Crystal	Case	Method	Remark	Electron affinity χ [eV]
marcasite-type RuSb2	(010) face, 13.3 Å thin film	HSEsol	doubtful: the step to a band edge, which was taken from another method's bands, may not hold here	4.83